First-principles data

| formula | functional | effective hole mass along a direction tilted 4° from the normal to the b–c plane [m₀] | effective hole mass along a direction tilted 4° from the c axis [m₀] | hole effective mass along b [m₀] |
|---|---|---|---|---|
| monoclinic AgAsS2 | DFT-r2SCAN | 1.3 | 3.5 | 3.9 |